{"formula": "amorphous phase of In-Ga-Zn-O with 2:1:2 cation stoichiometry", "case": "O atom (bonded to 2 Ga and 1 Zn; 2.36 Å from the defect) at an O vacancy (charge +2; the missing O was bonded to 2 In and 1 Ga; nearest metals Ga at 2.0 Å, In at 2.4 Å, In at 2.4 Å, Zn at 3.1 Å and Ga at 3.3 Å)", "xc": "r2SCAN", "remark": "not checked against measurements; a learned potential made the glass; without the cell's charged background, about 0.2 eV higher per unit of positive charge; with the core hole its sign may differ", "ΔEB(O 1s, initial state) with respect to the pristine-film O average [eV]": 0.80, "O 1s binding energy shift without final-state effects, relative to the same atom in the absence of the defect [eV]": 0.81}
{"formula": "amorphous phase of In-Ga-Zn-O with 5:1:6 cation stoichiometry", "case": "O atom (bonded to 1 In, 1 Ga and 1 Zn; to 2 In, 1 Ga and 1 Zn without the defect; 1.80 Å from the defect) at interstitial H (charge -1; as a hydroxyl; nearest metals Ga at 2.4 Å, In at 2.5 Å, Ga at 2.5 Å, Zn at 2.6 Å and Zn at 2.6 Å)", "xc": "r2SCAN", "remark": "not checked against measurements; a learned potential made the glass; it may ionize in a larger cell; metals trap two of the electrons, and in HSE06 such forms are almost never as stable as charge +1; includes a lasting rearrangement of the glass; without the cell's charged background, about 0.2 eV higher per unit of positive charge; with the core hole its sign may differ", "ΔEB(O 1s, initial state) with respect to the pristine-film O average [eV]": -0.29, "O 1s binding energy shift without final-state effects, relative to the same atom in the absence of the defect [eV]": -0.40}
{"formula": "amorphous In2O3", "case": "O atom (bonded to 3 In; to 4 In without the defect; 1.56 Å from the defect) at interstitial H (charge -1; as a hydroxyl; nearest metals In at 2.5 Å, In at 2.6 Å, In at 2.8 Å, In at 2.9 Å and In at 3.3 Å)", "xc": "r2SCAN", "remark": "not checked against measurements; a learned potential made the glass; it may ionize in a larger cell; metals trap two of the electrons, and in HSE06 such forms are almost never as stable as charge +1; without the cell's charged background, about 0.2 eV higher per unit of positive charge; with the core hole its sign may differ", "ΔEB(O 1s, initial state) with respect to the pristine-film O average [eV]": -0.71, "O 1s binding energy shift without final-state effects, relative to the same atom in the absence of the defect [eV]": -0.45}
{"formula": "amorphous Ga-Zn-O with Ga:Zn = 2:1", "case": "O atom (bonded to 2 Ga and 1 Zn; 3.82 Å from the defect) at an O vacancy holding two H (charge 0; as two H on metals; the missing O was bonded to 2 Ga and 1 Zn; nearest metals Ga at 1.7 Å, Ga at 1.9 Å, Zn at 2.0 Å, Zn at 3.0 Å and Ga at 3.1 Å)", "xc": "r2SCAN", "remark": "not checked against measurements; a learned potential made the glass; with the core hole its sign may differ", "ΔEB(O 1s, initial state) with respect to the pristine-film O average [eV]": 0.01, "O 1s binding energy shift without final-state effects, relative to the same atom in the absence of the defect [eV]": 0.04}